Simulation summary

LAK ΔSCF on r²SCAN geometries predicts that a Zn atom (with a share of the trapped electrons; neighbours O at 1.99, 2.12 and 2.15 Å; nearest metal Zn at 2.50 Å; 1.81 Å from the defect) at an O vacancy holding one H (charge -1; as H on metal; the missing O was bonded to 1 In, 1 Ga and 2 Zn; nearest metals Zn at 1.7 Å, Zn at 1.8 Å, Ga at 1.8 Å, In at 2.6 Å and Zn at 3.3 Å) in amorphous InGaZnO4 quenched at 270 K/ps (remark: not checked against measurements; a learned potential made the glass; it may ionize in a larger cell; metals trap two of the electrons, and in HSE06 such forms are almost never as stable as charge +1; without the cell's charged background, about 0.2 eV higher per unit of positive charge) has a Zn 2p core-level binding energy shift relative to the Zn average in the defect-free film of -0.10 eV.
HSE06 ΔSCF on r²SCAN geometries predicts that a Zn atom (neighbours O at 1.97, 2.01, 2.03 and 2.49 Å; H at 1.66 Å; nearest metal Zn at 3.04 Å; 1.66 Å from the defect) at an O vacancy holding two H (charge 0; as two H on metals; the missing O was bonded to 1 In, 1 Ga and 2 Zn; nearest metals In at 1.9 Å, Ga at 2.0 Å, Zn at 2.1 Å, Zn at 2.2 Å and Zn at 3.6 Å) in amorphous indium gallium zinc oxide with an atomic ratio of In:Ga:Zn = 2:1:1 (remark: not checked against measurements; a learned potential made the glass) has a Zn 2p core-level binding energy shift relative to the Zn average in the defect-free film of 0.17 eV.
HSE06 ΔSCF on r²SCAN geometries gives the nearest metal to an H on metal at an O vacancy holding one H (charge -1; with two electrons trapped on metals) in amorphous indium gallium zinc oxide with an atomic ratio of In:Ga:Zn = 4:2:3 (remark: not checked against measurements; a learned potential made the glass; without the cell's charged background, about 0.2 eV higher per unit of positive charge; most sites may ionize in a larger cell; most sites are probably less stable than at charge +1) a Zn 2p XPS binding-energy shift from the element's average in the defect-free film (mean over 5 Zn-occupied sites) of -0.17 eV, a Zn 2p XPS binding-energy shift from the element's average in the defect-free film (lowest of 5 sites occupied by Zn) of -0.39 eV and a Zn 2p core-level binding energy shift relative to the Zn average in the defect-free film (maximum over 5 sites where the atom is Zn) of 0.20 eV.
HSE06 ΔSCF on r²SCAN geometries predicts that a Zn atom (neighbours O at 1.87, 1.95, 1.96 and 1.97 Å; nearest metal Zn at 3.02 Å) in amorphous Ga-Zn-O with Ga:Zn = 1:1 (defect-free, quenched sample 1) (remark: not checked against measurements; a learned potential made the glass) has a Zn 2p core-level binding energy shift relative to the Zn average in the defect-free film of -0.37 eV.
LAK ΔSCF on r²SCAN geometries gives a Zn atom (with a share of the trapped electrons; neighbours O at 1.92, 1.96 and 2.33 Å; nearest metal In at 2.61 Å; 2.41 Å from the defect) at interstitial H (charge -1; as a hydroxyl; nearest metals Zn at 2.4 Å, In at 2.7 Å, In at 2.8 Å, Ga at 2.9 Å and In at 3.1 Å) in amorphous indium gallium zinc oxide with an atomic ratio of In:Ga:Zn = 2:2:1 (remark: not checked against measurements; a learned potential made the glass; metals trap two of the electrons, and in HSE06 such forms are almost never as stable as charge +1; without the cell's charged background, about 0.2 eV higher per unit of positive charge) a Zn 2p core-level binding energy shift relative to the Zn average in the defect-free film of -0.34 eV.
r²SCAN ΔSCF predicts that a pair made of a copper dopant on a zinc site and interstitial hydrogen in wurtzite ZnO (charge 0, atom: Zn with 4 O at 1.96 to 1.99 Å and 1 Cu at 2.67 Å, 2.7 Å from the defect) (remark: such values missed their lab check, which had only other elements) has a Zn 2p XPS chemical shift relative to the defect-free host of 0.00 eV, an initial-state contribution to the Zn 2p core-level shift relative to the perfect crystal of 0.09 eV and a final-state term of the Zn 2p CLS (referenced to the defect-free bulk) of -0.09 eV.
HSE06 ΔSCF on r²SCAN geometries gives a Zn atom (with a share of the trapped electrons; neighbours O at 1.90, 1.94 and 1.99 Å; nearest metal In at 2.66 Å; 2.36 Å from the defect) at interstitial H (charge -1; as a hydroxyl; nearest metals Zn at 2.4 Å, Zn at 2.4 Å, In at 2.5 Å, In at 2.6 Å and Zn at 3.4 Å) in amorphous In-Zn-O with In:Zn = 1:3 (remark: not checked against measurements; a learned potential made the glass; it may ionize in a larger cell; metals trap two of the electrons, and in HSE06 such forms are almost never as stable as charge +1; without the cell's charged background, about 0.2 eV higher per unit of positive charge) a Zn 2p core-level binding energy shift relative to the Zn average in the defect-free film of -0.52 eV.
r²SCAN ΔSCF gives a Zn atom (neighbours O at 1.81, 1.89 and 2.21 Å; H at 1.75 Å; nearest metal Ga at 2.73 Å; 1.75 Å from the defect) at an O vacancy holding two H (charge +2; as one H on metal and a hydroxyl; the missing O was bonded to 1 In and 3 Zn; nearest metals Zn at 2.0 Å, Zn at 2.0 Å, In at 2.1 Å, Zn at 2.4 Å and Zn at 3.6 Å) in amorphous indium gallium zinc oxide with an atomic ratio of In:Ga:Zn = 1:1:2 (remark: not checked against measurements; a learned potential made the glass; without the cell's charged background, about 0.2 eV higher per unit of positive charge) a Zn 2p core-level binding energy shift relative to the Zn average in the defect-free film of 0.44 eV.
r²SCAN ΔSCF gives a Zn atom (neighbours O at 1.90, 1.98 and 2.15 Å; H at 1.62 Å; nearest metal Ga at 2.63 Å; 1.62 Å from the defect) at an O vacancy holding one H (charge -1; as H on metal; the missing O was bonded to 2 In, 1 Ga and 1 Zn; nearest metals In at 2.1 Å, Zn at 2.1 Å, Ga at 2.1 Å, In at 2.2 Å and Zn at 3.3 Å) in amorphous In-Ga-Zn oxide (In:Ga:Zn = 2:1:3) (remark: not checked against measurements; a learned potential made the glass; metals trap two of the electrons, and in HSE06 such forms are almost never as stable as charge +1; includes a lasting rearrangement of the glass; without the cell's charged background, about 0.2 eV higher per unit of positive charge) a Zn 2p core-level binding energy shift relative to the Zn average in the defect-free film of 0.60 eV.
LAK ΔSCF on r²SCAN geometries predicts that a Zn atom (neighbours O at 1.92, 1.95, 1.98 and 2.04 Å; nearest metal Zn at 2.75 Å; 2.43 Å from the defect) at interstitial H (charge +1; as a hydroxyl; nearest metals Zn at 2.4 Å, Zn at 2.4 Å, Zn at 2.6 Å, Zn at 2.7 Å and Zn at 2.7 Å) in amorphous In-Zn-O with In:Zn = 1:5 (remark: not checked against measurements; a learned potential made the glass; without the cell's charged background, about 0.2 eV higher per unit of positive charge) has a Zn 2p core-level binding energy shift relative to the Zn average in the defect-free film of 0.17 eV.